Calculated properties

[r²SCAN+rVV10] non-crystalline 43.1SiO2-56.9PbO (mol%) (remark: a learned potential made the glass): average Z*(O) = -2.12 e, average Z*(Pb) = 2.85 e, average Z*(Si) = 3.31 e
[r²SCAN+rVV10] non-crystalline 45.5SnO2·40.9ZnO·13.6In2O3 (remark: a learned potential made the glass): average Z*(In) = 3.29 e, average Z*(O) = -2.10 e, average Z*(Sn) = 4.01 e, average Z*(Zn) = 2.19 e